Simulation summary

Crystal, Case, Method, Remark, Result
OH-terminated α-cristobalite SiO2(101) with 4.9 single Si-OH groups per nm², "band of the O-H stretch of hydrogen-bonded OH bonded to Si (one mode per cell) at the reacting site after the step O-SiMe3* + HfCl4 → O-HfCl3* + SiMe3Cl (earlier: SiMe3(NMe2) binds at O-H and loses NMe2 as HNMe2), 1.6 nm² supercell", GGA-PBEsol, not checked against measurements; the product may have lower forms, infrared band strength per cell for out-of-plane polarisation 130 km/mol
H:Si(001)-2×1, "band of the scissor of GeH2 bonded to two Si (2 modes per cell) at the reacting site before the step H* + H* → H2(g) (with one atom from each of two neighbouring top atoms that aren't dimerised (GeH-H and GeH-H); each site atom also has an outer H), 2.4 nm² supercell", r²SCAN+rVV10, not checked against measurements, infrared band strength per cell for out-of-plane polarisation 20 km/mol
clean Ir(111), "band of the rock of CH2 bonded to C and Ir (mixed with the rock of CH3 bonded to C; one mode per cell) at the reacting site before the step ZnEt* → Zn* + Et* (earlier: ZnEt2 dissociates at its bond to Et), 1.0 nm² supercell", GGA-PBEsol, not checked against measurements, infrared band strength per cell for out-of-plane polarisation 0.0 km/mol
(0001)-oriented α-Al2O3 with a hydroxylated surface (15.3 bridging OH sites/nm²), "band of the bend of OH bonded to two Al (mixed with the Si-O stretch of O bonded to two Al and Si; the 2nd highest in wavenumber of 3 such; one mode per cell) at the reacting site before the step O-SiMe3* + Al2Me6 → O-Al2Me5* + SiMe4 (earlier: SiMe3(NMe2) binds at O-H and loses NMe2 as HNMe2), 1.4 nm² supercell", rev-vdW-DF2, not checked against measurements, infrared band strength per cell for out-of-plane polarisation 55 km/mol
clean Al(111), "band of the Al-Cl stretch of Cl bonded to Al (one mode per cell) at the reacting site after the step MoCl5 → MoCl4* + Cl*, 1.1 nm² supercell", GGA-PBEsol, not checked against measurements; the product may have lower forms, infrared band strength per cell for out-of-plane polarisation 10 km/mol
clean Mo(110), "band of the umbrella of CH3 bonded to three Mo (mixed with the antisymmetric deformation of CH3 bonded to three Mo; one mode per cell) at the reacting site after the step AlMe2(OiPr) → AlMe(OiPr)* + Me*, 1.1 nm² supercell", r²SCAN+rVV10, not checked against measurements; the product may have lower forms, infrared band strength per cell for out-of-plane polarisation 10 km/mol
clean Ru(0001), "band of the bend of CH bonded to two C and N (mixed with the rock of CH3 bonded to C; the lower in wavenumber of 2 such; 2 modes per cell) at the reacting site after the step SiH3(NiPr2) → SiH3* + NiPr2*, 1.0 nm² supercell", GGA-PBEsol, not checked against measurements; the product may have lower forms, infrared band strength per cell for out-of-plane polarisation 0.1 km/mol
amorphous InGaZnO4 with a surface OH density of 6.9 nm⁻², "band of the Ga-O stretch of OH bonded to Ga (the lower in wavenumber of 2 such; one mode per cell) at the reacting site before the step O-H* + O-AlMe2* → (O)2AlMe* + CH4 (earlier: AlMe3 monomer binds at O-H and loses Me as CH4), 1.2 nm² supercell", GGA-PBEsol, "not checked against measurements; one small patch, and a learned potential made the glass; rough, from few k-points", "infrared band strength per cell, summed over the two in-plane axes 140 km/mol"
hydroxylated m-ZrO2(001) (7.5 μ-OH per nm²), "band of the Zr-O stretch of OH bonded to two Zr (mixed with the bend of OH bonded to two Zr; one mode per cell) at the reacting site after the step O-H* + MoO2Cl2 → O-MoO2Cl* + HCl, 1.1 nm² supercell", rev-vdW-DF2, "not checked against measurements; the product may have lower forms; less sure, as it couples to atoms that were held", infrared band strength per cell for out-of-plane polarisation 0.2 km/mol
clean Si0.75Ge0.25(001)-2×1, "band of the antisymmetric Si-H stretch of SiH3 bonded to Si (one mode per cell) at the reacting site after the step SiH4(g) → SiH3* + H* (at the two atoms of one dimer (bare Si and bare Si)), 2.4 nm² cell", rev-vdW-DF2, not checked against measurements; the product may have lower forms, infrared band strength per cell for out-of-plane polarisation 0.9 km/mol
"hydroxylated m-HfO2(-111) surface (OH coverage: 2.3 nm⁻² terminal, 2.3 nm⁻² bridging)", "band of the antisymmetric Hf-O stretch of O bonded to three Hf and Si (one mode per cell) at the reacting site after the step O-H* + SiH3(NSi2H6) → O-SiH3* + disilazane, 1.3 nm² supercell", GGA-PBEsol, "not checked against measurements; the product may have lower forms; less sure, as it couples to atoms that were held", infrared band strength per cell for out-of-plane polarisation 0.4 km/mol
clean Si0.25Ge0.75(001)-2×1, "band of the Si-H stretch of SiH bonded to two Ge and Si (one mode per cell) at the reacting site after the step AsH3(g) → AsH2* + H* (at the two atoms of one dimer (bare Si and bare Si)), 2.5 nm² cell", GGA-PBEsol, not checked against measurements; the product may have lower forms, infrared band strength per cell for out-of-plane polarisation 11 km/mol
clean Rh(111), "band of the antisymmetric Rh-O stretch of O bonded to three Rh (4 modes per cell) at the reacting site after the step O2 → O* + O* (O2 dissociates at its O-O bond), 1.0 nm² supercell", r²SCAN+rVV10, not checked against measurements; the product may have lower forms, infrared band strength per cell for out-of-plane polarisation 0.0 km/mol
β-Si3N4(0001) with 6.0 NH2 and 6.0 NH per nm², "band of the bend of CH bonded to two C and Ru (mixed with the skeletal bend at CH bonded to two C and Ru; the 4th highest in wavenumber of 4 such; 6 modes per cell) at the reacting site after the step N-H* + Ru(EtCp)(dmpd) → N-Ru(EtCp)* + Hdmpd (dmpd = 2,4-dimethylpentadienyl), 1.5 nm² cell", GGA-PBEsol, "not checked against measurements; the product may have lower forms; rough, from few k-points", "infrared band strength per cell, summed over the two in-plane axes 160 km/mol"
(2×1)-reconstructed Ge(100) surface with each dimer capped by one SH and one H and all SH on the same side of the row, "band of the Ge-S stretch of SH bonded to Ge (one mode per cell) at the reacting site after the step S-H* + MoO2Cl2 → S-MoO2Cl* + HCl, 1.3 nm² supercell", r²SCAN+rVV10, not checked against measurements; the product may have lower forms, infrared band strength per cell for out-of-plane polarisation 4.3 km/mol
GaN(0001) surface with 75% of the surface Ga sites terminated by OH and 25% by H2O, "band of the O-H stretch of weakly hydrogen-bonded OH bonded to Ga (the lower in wavenumber of 2 such; 5 modes per cell), 1.0 nm² supercell", rev-vdW-DF2, not checked against measurements; the slab has an unscreened polarization field, infrared band strength per cell for out-of-plane polarisation 28 km/mol